Computed values

r²SCAN+SOC run on CaMgInZn₃ (I4/mmm, No. 139) finished: mean atomic volume = 20.1 Å3/atom
r2SCAN run on Ir₂In₃ (P3̄m1, No. 164) finished: a = 4.508 angstrom, unit cell dimension c = 5.521 angstrom, mass per unit volume = 12.46 g/cm³, average nearest-neighbour interatomic distance = 2.726 angstrom
MACE-MPA-0+D3(BJ) (machine-learned potential) run on I₂Br (C2, No. 5) (remark: without LO-TO splitting) finished: top zone-centre optical mode = 176 cm^-1
HSE06 run on Ca₄Pd (Pm3̄m, No. 221) finished: B_0 = 25 GPa
PBEsol run on BeAg₂GeO₄ (I4̄, No. 82) finished: electron effective mass m* = 0.28 m_0
optB88-vdW run on Sr₄Ag₂N (I4/mmm, No. 139) (remark: doubtful: it includes the strain energy of another functional's geometry) finished: E_form = -0.48 eV per atom
SOGGA run on Ti6ZrMoC4 (R3m) finished: E_form = -0.62 eV per atom
r2SCAN run on FeCo₂Pb (Fm3̄m, No. 225) finished: lowest optical phonon frequency at Γ (imaginary shown as negative) = 154.1 cm^-1